Computed values

We ran LDA on r2SCAN+rVV10 geometries on a slab model of the orthorhombic Pca21 Hf₀.₅Zr₀.₅O₂ (100) surface (free-standing, 6 cation layers) (polar axis c, Hf and Zr in alternate planes, 1×2 cell, bare, doped with 1 Be for Hf and 1 O vacancy per 51 Å² cell, dopants in the outermost cation layer at the face with the lower vacuum level before doping) (remark: the same calculation in r2SCAN+rVV10 missed its lab check; the doped film is only metastable with the dopants in the middle; includes a rearrangement of a face with the dopants in the middle) and found that its Be segregation energy relative to the film centre, negative when favourable is -2.921 eV per Be.
We ran r2SCAN on r2SCAN+rVV10 geometries on a slab model of the orthorhombic Pca21 ZrO₂ (100) surface (free-standing, 6 cation layers) (polar axis c, 1×2 cell, bare, doped with 1 Be for Zr and 1 O vacancy per 51 Å² cell, dopants in the outermost cation layer) (remark: the same calculation in r2SCAN+rVV10 missed its lab check; the doped film is only metastable with the dopants in the middle; includes a rearrangement of a face with the dopants in the middle) and found that its Be segregation energy relative to the film centre, negative when favourable is -1.834 eV per Be.